Computed values

| compound | space group | method | result | experiment |
|---|---|---|---|---|
| zinc-blende GaSb | F-43m, No. 216 | r2SCAN | optical dielectric constant 15.6 | electronic permittivity 14.44 (zincblende, 4 K, infrared reflectivity) |
| half-Heusler YNiSb | - | r2SCAN0 | calculated E_g^dir 2.17 eV | - |